Simulation summary

HISS run on Ga₂Ge₃La₄Si₃ (space group C2) finished: density of states within about 0.4 eV of the Fermi energy = 0.300 states/eV per atom
r2SCAN meta-GGA run on CoGa₂Ge₂Ni (space group P4̄m2) finished: density of states within about 0.4 eV of the Fermi energy = 0.543 states/eV per atom, frequency of the highest optical mode at Γ in the computed cell = 272.0 cm⁻¹, energy of mixing ΔE_mix (reference states: CoGaGe and NiGaGe, both in space group P4/nmm) = 29.14 meV/atom
DFT (PBEsol) run on SbSe₄Te (space group P2/m) finished: density of states within about 0.4 eV of the Fermi energy = 0.372 states/eV per atom, frequency of the highest optical mode at Γ in the computed cell = 188.3 cm⁻¹
rMS-RPBEl run on Pd2InF8 (space group C2/m), -0.5% uniaxial strain along [010] finished: density of states within about 0.4 eV of the Fermi energy = 0.222 states/eV per atom
r2SCAN+SOC run on PdZn₅ (space group P2/m) finished: density of states within about 0.4 eV of the Fermi energy = 0.233 states/eV per atom
BEEF-vdW run on SrMoO3 (space group C2/m) finished: density of states within about 0.4 eV of the Fermi energy = 0.428 states/eV per atom
DFT-LDA run on CoRh₂Ti₃ (space group P4/mmm) finished: density of states within about 0.4 eV of the Fermi energy = 1.259 states/eV per atom, largest single-site spin moment (m_max) = 0.000 μB
vdW-DF3-opt2 run on CrV₃ (space group Fm3̄m) finished: density of states within about 0.4 eV of the Fermi energy = 1.378 states/eV per atom, mixing enthalpy (reference states: V and Cr, both in space group Im3̄m) = -34.22 meV/atom
TASK run on In₄N₃Sb (space group P4̄3m) finished: density of states within about 0.4 eV of the Fermi energy = 0.293 states/eV per atom
rev-vdW-DF2 run on B₈MgTa₃ (space group P6/mmm) finished: density of states within about 0.4 eV of the Fermi energy = 0.237 states/eV per atom
TASK run on MnPtNi2 (space group I-4m2) finished: density of states within about 0.4 eV of the Fermi energy = 0.832 states/eV per atom, spin polarization P close to the Fermi level = -64.75 %, largest single-site spin moment (m_max) = 4.043 μB
r2SCAN meta-GGA run on AsNi₂SiY (space group Fmm2) finished: density of states within about 0.4 eV of the Fermi energy = 0.490 states/eV per atom, frequency of the highest optical mode at Γ in the computed cell = 369.6 cm⁻¹
r2SCAN meta-GGA run on Mo₂NbTaW₈ (space group Cm) finished: density of states within about 0.4 eV of the Fermi energy = 0.406 states/eV per atom, frequency of the highest optical mode at Γ in the computed cell = 265.7 cm⁻¹, energy of mixing ΔE_mix (reference states: NbW₄Mo and TaW₄Mo, both in space group Amm2) = -0.103 meV/atom
r2SCAN+SOC run on orthorhombic platinum monosilicide finished: density of states within about 0.4 eV of the Fermi energy = 0.234 states/eV per atom
DFT (PBEsol) run on Au₉LiNi₂ (space group P3̄m1), in the LiPd₂Au₉ lattice (remark: doubtful: the average over energy may be far from the value at the Fermi level itself, and can even change the other way) finished: density of states within about 0.4 eV of the Fermi energy = 0.682 states/eV per atom
DFT-LDA run on OS₅Ti₄ (space group C2) finished: density of states within about 0.4 eV of the Fermi energy = 0.557 states/eV per atom